Computed values

tetragonal NiRu4Zr5 (P4/mmm), (110) surface, film 6.8 angstroms in thickness / DFT-r2SCAN / average distance from each atom to its closest neighbor: 2.727 Å / geometric slab thickness excluding atomic radii: 4.694 Å / separation of the closest pair of atoms: 2.612 Å
tetragonal Pd2SrSi2 (I4/mmm), (100) surface, film 4.3 angstroms in thickness / r2SCAN+SOC (remark: doubtful) / average DOS within approximately ±0.2 eV of the Fermi level: 0.632 states/eV per atom
monoclinic Ga5N2As3 (C2), neutral Ga self-interstitial (Ga_i), 30-atom supercell, referenced to the pure elements / DFT-PBEsol / formation energy: 2.99 eV
trigonal Al5Co (P-3m1), (11-20) surface, film 8.4 angstroms in thickness / HISS / total magnetic moment per atom: 0.24 Bohr magnetons per atom
monoclinic LaSbO4 (C2/c), (001) surface, film 10.2 angstroms in thickness / HISS / theoretical Eg^dir: 4.634 eV
tetragonal Ga2NiRuCa (I-4m2), (100) surface, film 8.3 angstroms in thickness / DFT-PBEsol / average DOS within approximately ±0.2 eV of the Fermi level: 0.589 states/eV per atom
tetragonal Au3PdHf2 (P4mm), (110) surface, film 9.9 angstroms in thickness / r2SCAN+rVV10+SOC / average DOS within approximately ±0.2 eV of the Fermi level: 0.473 states/eV per atom
monoclinic Al5Ti (C2/m) / DFT-r2SCAN / unit-cell parameter a: 5.013 Å / b-axis lattice constant: 8.487 Å / unit-cell edge length c: 4.845 Å / mass density: 3.159 g cm⁻³ / average distance from each atom to its closest neighbor: 2.785 Å / conventional-cell β: 111.2 deg
hexagonal Sn2IrLa6 (P-62m), (10-10) surface, film 22.0 angstroms in thickness / DFT-r2SCAN / average distance from each atom to its closest neighbor: 3.147 Å / geometric slab thickness excluding atomic radii: 20.86 Å / separation of the closest pair of atoms: 2.879 Å
monoclinic Bi2OS2 (C2/m), two-dimensional crystal, number of layers: 1 / HISS+SOC / E_vac − E_CBM: 3.69 eV
orthorhombic GaIn5P6 (C222), neutral P monovacancy (V_P) (next to 1 Ga and 3 In), 24-atom supercell, referenced to the pure elements / DFT-PBEsol / formation energy: 2.44 eV
V2Sn3Se10 (C2/m) / rVV10 / wavenumber of the lowest-lying optical phonon at the Brillouin zone centre (negative if imaginary): -92.89 1/cm
tetragonal AgKSe (P4/nmm) / DFT-r2SCAN / theoretical largest energy gap near the Fermi level: 0.939 eV / theoretical energy separation between the highest filled and lowest empty states: 0.939 eV
orthorhombic MoW2Nb2Ta (Amm2), neutral Mo monovacancy (V_Mo), 24-atom supercell / DFT-HSE06 / average DOS within approximately ±0.4 eV of the Fermi level: 0.683 states/eV per atom
rhombohedral Bi2S2Se (R-3m), two-dimensional crystal, number of layers: 1 / MACE-MPA-0+D3(BJ) (machine-learned potential) / formation energy from the elements: -0.40 eV/atom
cubic CdCsCl3, neutral Cd monovacancy (V_Cd), 40-atom supercell, referenced to the pure elements / MACE-MPA-0 (machine-learned potential) / formation energy: 4.09 eV